Cu3AgPd2 [#139], I4/mmm atomic arrangement with 56% mixed pairs | HSE (remark: doubtful: it includes the strain energy of another functional's geometry) | energy difference ΔE with respect to the P4/mmm ordered configuration -8.294 meV per atom
Zn2RuZr3 [#139], I4/mmm atomic arrangement with 56% mixed pairs | HSE (remark: doubtful: it includes the strain energy of another functional's geometry) | energy difference ΔE with respect to the P4/mmm ordered configuration 32.50 meV per atom
NiFe2Hf3 [#139], I4/mmm atomic arrangement with 56% mixed pairs | HSE (remark: doubtful: it includes the strain energy of another functional's geometry) | energy difference ΔE with respect to the P4/mmm ordered configuration 4.582 meV per atom
Pb2SeTe [#166] | DFT-LDA (remark: doubtful: it includes the strain energy of another functional's geometry) | energy difference ΔE with respect to the P4/mmm ordered configuration -31.88 meV per atom
InZr6Hf [#65], ordered Cmmm structure | r2SCAN+SOC (remark: doubtful: it includes the strain energy of another functional's geometry) | energy difference ΔE with respect to the P4/mmm ordered configuration 11.54 meV per atom
Mg3AuRh4 [#65] | PET-MAD-S 1.6 (machine-learned potential) | energy difference ΔE with respect to the P4/mmm ordered configuration 2.653 meV per atom
Pb3CdS4 [Imma] | DFT-LDA (remark: doubtful: it includes the strain energy of another functional's geometry) | energy difference ΔE with respect to the P4/mmm ordered configuration -12.43 meV per atom
Cu3IrSc4 [#139], I4/mmm atomic arrangement with 50% mixed pairs | HSE (remark: doubtful: it includes the strain energy of another functional's geometry) | energy difference ΔE with respect to the P4/mmm ordered configuration -13.74 meV per atom